DFT results

* Ag8CuIn5 (space group P3m1): DFT (PBEsol) lattice constant a 3.040 Å, lattice constant c 33.15 Å